Simulation summary

MgZn$_4$S$_5$ [P3m1]
functional: DD-r2SCANH with spin-orbit coupling
E$_g$^dir − E$_g$ (DD-r2SCANH): 0.00 eV

calcium nitride [Ia$\bar{3}$], spin-paired calculation
functional: r2SCAN
calculated density: 2.66 g cm⁻³
E$_{coh}$: 4.12 eV per atom
measured: Ca3N2 (cubic, Ia-3): density 2.63 g/cm³ (X-ray)

Sr$_2$GeSiAs$_4$ [I$\bar{4}$]
functional: r2SCAN+rVV10
volume per atom: 25.6 Å³ per atom

CdUO4 [Cmmm]
functional: r2SCAN
calculated density: 8.05 g cm⁻³
energy relative to competing phases: -54 meV atom⁻¹
E$_{coh}$: 5.64 eV per atom

titanium trisulfide [P2$_1$/m], V$_{S}$[0] center
functional: HSE06+D3
change in net spin moment caused by a single vacancy: 0.00 μ_B

Ca$_2$Mn$_3$O$_8$ [C2/m]
functional: r2SCAN (on a learned potential's structures, which DFT didn't relax again where its forces were small, with any size correction from that potential's own relaxations)
remark: here with no correction for the supercell's size
V_O hopping barrier E$_{mig}$ for the easiest percolating pathway: 1.15 eV

GeVTe6 [C2]
functional: r2SCAN
calculated density: 5.07 g cm⁻³
energy relative to competing phases: 265 meV atom⁻¹
E$_{coh}$: 2.73 eV per atom
DOS at E$_F$: 0.03 per eV per atom

Cu$_5$(NH$_3$)$_4$(CN)$_6$ [P2$_1$/c]
functional: r2SCAN+rVV10
shear modulus: 8 GPa
Young's modulus (Y): 21 GPa

NiTeO$_4$ [P2$_1$/c]
functional: HSE06
magnetic moment per atom: 0.00 μB/atom

CeZr$_{11}$O$_{24}$ [P1]
functional: r2SCAN
ΔH$_f$: -3.72 eV per atom

bismuth scandate [R3c]
functional: r2SCAN+rVV10, from the elastic constants
v$_L$ (polycrystal): 4.71 km s⁻¹
shear-wave speed in the polycrystal: 2.48 km s⁻¹
Debye temperature θ$_D$ calculated from elastic constants: 341 K

Y$_3$Rh$_7$As$_4$ [C2/m]
functional: r2SCAN
calculated density: 9.08 g cm⁻³
energy relative to competing phases: -30 meV atom⁻¹
E$_{coh}$: 5.41 eV per atom
DOS at E$_F$: 0.59 per eV per atom

alpha-zinc diphosphide [P4$_3$2$_1$2]
functional: the study of doping limits (r2SCAN, against HSE06's band edges)
n-type doping limit (E$_{CBM}$ − E$_F$): -0.36 eV
p-type doping limit above the VBM: -0.32 eV

Mg$_7$NiO$_8$ [P4/mmm], V$_{Ni}$[0] center, under nickel-rich conditions
functional: r2SCAN+U
E$_f$: 3.92 eV

Sn$_2$OF$_2$ [C2/m]
functional: r2SCAN+rVV10
magnetic moment per atom: 0.00 μB/atom

Pr$_3$CoC$_4$ [C2/m]
functional: r2SCAN
remark: 4f moments left out
magnetic moment per atom: 0.00 μB/atom